Calculated properties

- polar Pca2₁ ZrO₂ containing Er on 6.25% of cation sites together with compensating O-site vacancies on 1.56% of O sites, (001) layer strained biaxially by 0%, random alloy modelled by a single Zr₃₀Er₂O₆₃ SQS, no domain walls, long axis as 1 and polarization direction as 3, fluorite taken as the nonpolar reference: DFT (r2SCAN) (remark: not checked against measurements) elastic constant C11 339 GPa, elastic constant C22 374 GPa, elastic constant C33 373 GPa, elastic constant C23 125 GPa, elastic constant C13 105 GPa, elastic constant C12 135 GPa
- alpha-aluminum oxide (R-3c), C_O, charge +1, spin 1/2, about C1 symmetry, nucleus: O with 4 Al at 1.84 to 2.17 Å, 2.51 Å from the atom with the most spin: r²SCAN on HSE06 geometries (remark: this charge is never the stable one; in a test radical the isotropic part was over 25% off the all-electron value) isotropic ¹⁷O hyperfine coupling a -33.7 MHz, axial ¹⁷O hyperfine coupling b (A∥ = a + 2b) -10.0 MHz
- aqueous conversion of [Co(C6H5O)(H2O)5]⁺ (octahedral, quartet, ligand bound by 1 phenolic O) to [Co(C6H5O)(H2O)4]⁺ (trigonal bipyramidal, quartet, ligand bound by 1 phenolic O), balanced by liquid water; ligand, in any protonation state: phenolate: ωB97M-V/SMD//B3LYP-D4 with no outer waters (remark: not checked against measurements) standard Gibbs energy change at 25 °C 13.3 kJ/mol
- a-InGaZnO₄ (6.9 OH/nm²), reaction O-[C3H9Si]* + HfCl4 → O-HfCl3* + [C3H9Si]Cl at a full inhibitor layer of (dimethylamino)trimethylsilane (bound by SiMe3(NMe2) + H* → SiC3H9* + C2H7N; 3.4 per nm²), less one molecule per cell,, simulation cell cross-section 1.16 nm²: ωB97M-V//r²SCAN+rVV10 (remark: not checked against measurements; includes a rearrangement of the surface; one patch of a glass that a learned potential made; the slab has a lower form) reaction energy (from the separated reactants to the separated products) -0.65 eV
- Mo(NMe2)4 adsorbed on bare Ru(0001), intact molecule, surface coverage 0.99 nm^-2: vdW-DF2 shortest bond from adsorbate Mo to surface Ru 2.67 Å
- gaseous Ru(C6H6), name: (benzene)ruthenium: ωB97M-V//ωB97X-D3(BJ) (remark: the singlet is spin-contaminated, so the true gap is probably about twice this) electronic energy of the singlet relative to the triplet 0.32 eV
- rutile-phase TiO₂ with 1 substitutional Ge on the Ti sublattice per 8-formula-unit supercell, stress-free, space group C2/m, the ideal rutile cell's axes a ≤ b: PBEsol on r²SCAN+rVV10 geometries (remark: not checked against measurements) mean Born effective charge of O along a -2.95 e, mean Born effective charge of O along b -2.95 e, mean Born effective charge of O along c -3.56 e
- amorphous mixed oxide of indium, gallium and zinc in the atomic proportions 3:1:1, O atom (neighbours Zn at 2.02 Å (which has 4 O), In at 2.06 Å (4 O), In at 2.22 Å (6 O), Zn at 2.22 Å (5 O); 2.63 Å from the defect) at an O vacancy holding two H (charge 0; as two H on metals; the missing O was bonded to 1 In and 3 Zn; nearest metals Zn at 1.9 Å, Zn at 2.1 Å, In at 2.1 Å, Zn at 2.8 Å and Zn at 3.3 Å): LAK ΔSCF on r²SCAN geometries (remark: not checked against measurements; a learned potential made the glass) core-level O 1s binding-energy shift (relative to its element's mean in the defect-free film) -0.03 eV